Computed values

potassium scandium fluoride (KSc2F7) in Cmmm
functional: r2SCAN
volumetric mass density: 3.11 g cm⁻³
energy relative to competing phases: -23 meV per atom
cohesive energy per atom: 5.57 eV per atom

TiSi2O6 in C2/c
functional: r2SCAN, from the elastic constants
compressional wave speed in the polycrystal: 8.15 km s⁻¹
polycrystalline shear wave velocity v_s: 4.76 km s⁻¹
Debye temperature θ_D calculated from elastic constants: 692 K